DFT results

crystal  symmetry  theory  Voigt–Reuss–Hill shear modulus [GPa]  E_Hill [GPa]  Poisson's ratio (Hill)  vL (polycrystal) [km/s]  speed of sound (shear waves, polycrystal) [km/s]  Debye temperature from elastic constants [K]
TiPd3Si5  Imm2  MACE-MPA-0 (machine-learned potential)  20.67  59.16  0.431  5.489  1.912  253.9
Pb3SSn2Te4  C2/m  SevenNet-l3i5 (machine-learned potential)  21.30  54.04  0.269  3.065  1.723  179.0